We ran collision-limit rate theory on ωB97M-V//ωB97X-D3(BJ) on the gas-phase ligand exchange CoCl2 + SiH3N(CH3)2 → Co(N(CH3)2)Cl + SiH3Cl (remark: not checked against measurements; no saddle was found, and the real rate may be far lower) and found that its upper limit to log₁₀ k at 100 °C (high-pressure limit, k in cm³ molecule⁻¹ s⁻¹) is -15.4, its upper limit to log₁₀ k at 200 °C (high-pressure limit, k in cm³ molecule⁻¹ s⁻¹) is -14.0, its upper limit to log₁₀ k at 300 °C (high-pressure limit, k in cm³ molecule⁻¹ s⁻¹) is -13.0 and its upper limit to log₁₀ k at 400 °C (high-pressure limit, k in cm³ molecule⁻¹ s⁻¹) is -12.4.
When the reaction Ru(dmbd)(CO)3* → Ru(dmbd)(CO)2* + CO* on Al-terminated RuAl(100) precovered with 1.9 CH3CH(CH2)CH3 per nm² (1.61 nm² cell, dmbd: 2,3-dimethylbutadiene) is calculated with harmonic transition-state theory on optB88-vdW//rev-vdW-DF2 (remark: the same calculation in rev-vdW-DF2 missed its lab check on clean surfaces' barriers; the saddle has no imaginary mode on a rigid slab; any barrier to entering the layer is left out; may be too fast, as any rise to the separated fragments isn't counted), the decadic logarithm of the reactive sticking coefficient at 300 °C in the absence of blocking by the layer is 0.0.
When a rhenium-for-aluminum substitution in 2H-AlN (net spin moment: 0 μB for charge +4, 1 μB for charge +3) is calculated with r²SCAN (remark: an unsure charge correction; one charge would lose its carrier to a band), the ΔQ (+4/+3) is 1.11 amu^½ Å and the largest single-atom relaxation between charge states +4 and +3 is 0.07 Å.
When a molybdenum-for-titanium substitution in rutile (TiO2) (charge 0, spin 1, about C2h symmetry, nucleus: O with 3 Ti at 1.94 to 1.97 Å, 5.44 Å from the atom with the most spin, mean of 2 alike) is calculated with HSE, the ¹⁷O Fermi contact term is -0.99 MHz, the ¹⁷O dipolar hyperfine coupling T (A∥ = a_iso + 2T) is 0.04 MHz, the ¹⁷O nuclear quadrupole coupling e²Qq/h is 1.66 MHz, the EFG asymmetry parameter η is 0.81, the Voronoi atomic spin population ρ is 0.000 electrons and the atomic p spin population ρp (PAW sphere) is -0.001 electrons.
When a silicon dangling bond with three carbon back bonds near the interface between SiO2 and the polar surfaces of 4H-SiC (0.8 Å into the 4H-SiC from interface 1, the Si face, (0001), of 4H-SiC against SiO2, total charge 0, reaction: Si-H → bare Si + H on a nearby anion) is calculated with r²SCAN (remark: one path at one site in one model; the same calculation in HSE06 missed its lab check), the ETS − EIS is 3.08 eV.
We ran GGA-PBEsol on the band of the antisymmetric N-C stretch of CH3 bonded to N (mixed with the rock of CH3 bonded to N; the higher in wavenumber of 2 such; one mode per cell) at the reacting site before the step SiMe3* → SiMe2* + Me* (earlier: SiMe3(NMe2) dissociates at its bond to NMe2) on clean Al(111) (in-plane cell area of 1.1 nm²) (remark: such values missed their lab check in r2SCAN+rVV10) and found that its harmonic normal-mode frequency is 1110 cm^-1.
When a Ti atom (bonded to 4 I, and to 2 O of the surface) of intact adsorbed TiI4 on a-HfO2 (6.7 OH/nm²) (surface coverage 0.84 nm⁻²) is calculated with r²SCAN ΔSCF on r²SCAN+rVV10 geometries (remark: its lab check passed, but had no case like this; one small patch, and a learned potential made the glass; its calibration, in a metal, may not carry over; less sure, as electrons probably drifted into a level that the hole pulls down; less sure for a transition metal in a compound), the BE(Ti 2p3/2) relative to E_vac of the surface prior to adsorption (single-line experimental calibration) is 461.79 eV.
We ran r²SCAN+rVV10 on an unbroken Si-N bond near the Si4O5N2-on-Si(001) interface (0.9 Å into the Si from interface 1, total charge 0, reaction: Si-N + H2O → Si-OH + H-N) (remark: one path at one site in one model; an end point may not be fully relaxed; not checked against measurements) and found that its ETS − EIS is 3.66 eV, its reverse energy barrier is 2.19 eV and its energy of reaction (final minus initial state) is 1.47 eV.
When Si2H6 adsorbed on Mo(321) with an F precoverage of 10.8 nm⁻² (in-plane cell area 1.11 nm²) is calculated with optB88-vdW//rev-vdW-DF2 (remark: the same calculation in rev-vdW-DF2 missed its lab check on clean surfaces; an adsorbate has partly split; an adsorbed state may be short-lived; it may split as it lands), the surface binding energy of the adsorbate, Eb (negative if bound) is -0.98 eV and the adsorption energy relative to that on the clean surface (positive = destabilized) is 1.55 eV.
When the Nb_Rh substitutional defect 3.3 Å beneath the Si-terminated MnP-type RhSi(011) surface (lattice parameters b < a < c) is calculated with rev-vdW-DF2, the height of the niobium atom over the uppermost atoms of the pristine surface is -3.12 Å, the off-center displacement of Nb is 0.22 Å, the nearest-neighbor Nb–Si distance is 2.56 Å, the nearest-neighbor Nb–Rh distance is 2.71 Å, the q_Bader(Nb) is 1.07 e and the maximum host-atom displacement is 0.28 Å.
When an ordered monolayer of the phosphonic acid C6H2F5O3P (R-PO(OH)2 → RPO3H* + ½ H2, R = pentafluorophenyl) on clean Rh(111) is calculated with BEEF-vdW on rev-vdW-DF2 geometries (remark: not checked against measurements; a small difference, which magnifies errors), the ΔE per added molecule (2.68 → 3.22 molecules/nm², ΔE < 0 favorable) is -1.7 eV and the ΔE per added molecule (3.22 → 4.02 molecules/nm², ΔE < 0 favorable) is -2.1 eV.
When a free-standing (100) slab, 1.28 nm thick, of orthorhombic NiSi (Pnma) (20 atomic layers, Si termination top and bottom, bulk-truncated d12(Si–Ni) = 0.87 Å, ordered Cl adatoms (5.4 nm⁻²) on the top face only, 300 K, I ∥ [010]) is calculated with r²SCAN (remark: not checked against measurements), the ballistic-limit G/W (chemical potential shift Δμ = -0.2 eV) is 8.82 G₀/nm, the ballistic-limit G/W (chemical potential shift Δμ = -0.1 eV) is 8.43 G₀/nm, the ballistic-limit G/W (chemical potential shift Δμ = +0.1 eV) is 8.40 G₀/nm and the ballistic-limit G/W (chemical potential shift Δμ = +0.2 eV) is 8.38 G₀/nm.
When a nitrogen-for-oxygen substitution next to a nitrogen-for-oxygen substitution in m-ZrO2 (charge +1, spin 1/2, on the O site with 3 Zr at a mean 2.09 Å and the O site with 3 Zr at a mean 2.09 Å, about C1 symmetry, nucleus: Zr with 5 O at 2.10 to 2.19 Å and 2 N at 2.11 to 2.21 Å, 2.11 Å from the atom with the most spin) is calculated with r²SCAN on HSE06 geometries (remark: the isotropic part lacks core polarization; in a test radical the isotropic part was over 25% off the all-electron value), the ⁹¹Zr anisotropic hyperfine coupling constant b (A∥ = a + 2b) is -1.58 MHz.
We ran PBEsol ΔSCF on HSE06 geometries on an O atom (bonded to 1 Si at 1.62 Å and 1 Sb at 1.98 Å with an angle of 135°; bonded to the added Sb; 1.7 Å into the amorphous SiO2 from the interface) at a Si dangling bond (backed by three O) with Sb in place of the Si (charge 0; 3.0 Å into the amorphous SiO2 from the interface) in a stack of (001)Si/SiO2 structure (remark: atoms' shifts narrowly missed their lab check; one small model of the interface) and found that its O 1s chemical shift from the average binding energy in the bulk-like region of the amorphous SiO2 in the absence of the defect is -1.49 eV, its initial-state component of the O 1s binding-energy shift, referenced to the average peak position inside the pristine a-SiO2 is -0.26 eV and its O 1s CLS, screening part (ref. mean line inside defect-free a-SiO2) is -1.23 eV.
We ran r²SCAN+rVV10 on the reaction O-SnI3* + H2O → O-SnI2(OH)* + HI (co-reactant's ligand exchange; following O-H* + SnI4 → O-SnI3* + HI; the grafted Sn is bonded to one O and two OH of the surface) on (010)-oriented β-Ga2O3 with a hydroxylated surface, 5.8 terminal and 5.8 bridge-bonded OH per nm² (A = 1.37 nm² per surface cell) and found that its ZPE shift of the initial-state adsorption energy (before reaction) is 0.11 eV and its change in the reaction energy on including ZPE, for separated reactants going to separated products is -0.06 eV.
We ran rev-vdW-DF2 on the reaction Hf(CH3O)(MeCp)2(NH)* → Hf(CH3O)(MeCp)2* + NH* on Hf/N-terminated HfN(100) (remark: this method missed its lab check) and found that its activation energy (Ea) relative to the adsorbed reactant state is 1.35 eV.
We ran HSE on Al on Si's site next to Ti on Hf's site in HfSiO4 (I41/amd) (charge +1, spin 1, about C1 symmetry, nucleus: Hf with 8 O at 2.05 to 2.29 Å, 2.2 Å from the atom with the most spin) (remark: hardly checked against measurements for such a metal; the isotropic part lacks core polarization) and found that its isotropic component of the ¹⁷⁷Hf hyperfine tensor is -7.05 MHz and its ¹⁷⁷Hf anisotropic hyperfine parameter b (A∥ = a + 2b) is -0.39 MHz.
When a Ga atom (with a share of the trapped electrons; neighbours O at 1.91, 1.93 and 1.94 Å; nearest metal Ga at 2.45 Å; 1.86 Å from the defect) at an O vacancy (charge 0; the missing O was bonded to 3 Ga; nearest metals Ga at 1.4 Å, Ga at 1.9 Å, Ga at 2.3 Å, In at 3.4 Å and Ga at 3.7 Å) in amorphous In-Ga oxide (In:Ga = 1:1) is calculated with LAK ΔSCF on r²SCAN geometries (remark: not checked against measurements; a learned potential made the glass), the XPS chemical shift ΔEb of the Ga 2p level relative to its mean in the defect-free film is -0.48 eV.
We ran rev-vdW-DF2//r²SCAN+rVV10 on atomic N adsorbed on hydroxylated MgO(111), with 13.1 bridging OH per nm² (coverage of 1.09 nm⁻²) (remark: not checked against measurements; at best metastable, as a reacted form is lower in r2SCAN+rVV10) and found that its adsorption energy, negative when adsorption is favourable is -0.14 eV and its adsorption energy E_ads, with ½ E(N2) as the adsorbate reference is 5.01 eV.
When the aqueous cleavage of the Ti-O bond of Ti(OH)3-OTi(OH)3 (a cluster model of TiO2) by HF2⁻ (3 further explicit waters, etchant at 1 mol/L, a path on which the metal first binds the new group) is calculated with ωB97M-V/C-PCM//B3LYP-D4 (remark: this method missed its lab check; includes the metal's uptake of water; the metal may hold too few waters; forms with a further bridge, which can be much lower, were left out), the ΔG of the product complex vs. separated reactants (25 °C) is -32.4 kJ mol⁻¹.
When a silver-for-silicon substitution in beta-Si3N4 (charge -2, spin 1/2, about Cs symmetry, nucleus: N with 2 Si at 1.63 to 1.64 Å and 1 Ag at 2.09 Å, 2.09 Å from the atom with the most spin, mean of 2 alike) is calculated with PBEsol on HSE06 geometries, the isotropic ¹⁴N hfcc is 2.71 MHz, the ¹⁴N anisotropic hyperfine constant b (A∥ = a + 2b) is 2.75 MHz, the e²Qq/h (¹⁴N) is -0.75 MHz and the Voronoi atomic spin population ρ is 0.055 electrons.
When cobalt interstitial in amorphous Zn2SiO4 (net charge -1, Fermi energy at midgap, cell average over ground-state sites) is calculated with PBEsol on r²SCAN geometries (remark: not checked against measurements; a learned potential made the glass), the insertion energy relative to bulk Co is 3.42 eV and the incorporation energy relative to an isolated Co atom is -2.40 eV.
When an In atom (neighbours O at 2.02, 2.03, 2.03 and 2.14 Å; nearest metal In at 3.35 Å; 3.93 Å from the defect) at an O vacancy holding one H (charge 0; as H on metal; the missing O was bonded to 3 In; nearest metals Ga at 2.0 Å, In at 2.3 Å, In at 2.3 Å, In at 2.6 Å and In at 3.7 Å) in amorphous indium gallium zinc oxide with an atomic ratio of In:Ga:Zn = 4:1:1 is calculated with LAK on r²SCAN geometries (remark: a learned potential made the glass; the structure isn't a minimum in HSE06; it may ionize in a larger cell; this form is never the stable one in HSE06), the integrated s spin density within the atom's PAW sphere is 0.003 electrons, the p-electron spin moment of the atom within its PAW sphere is 0.005 electrons and the spin-up minus spin-down d occupation in the atom's PAW sphere is 0.001 electrons.
When a surface F atom (bonded to Si, and to Ti of the adsorbate; 0.1 Å above the adsorbate-free surface's top heavy atom) beside intact adsorbed Ti(NMe2)4 on F-covered Si(100)-p(2×1) with all dimers doubly occupied (one F per dimer Si) (surface coverage 0.85 nm⁻²) is calculated with r²SCAN ΔSCF on r²SCAN+rVV10 geometries (remark: its lab check passed, but had no case like this; partly dissociated, with a bond stretched by over 18%; at best metastable, as a reacted form is lower), the BE(F 1s) relative to E_vac of the surface prior to adsorption (single-line experimental calibration) is 690.79 eV.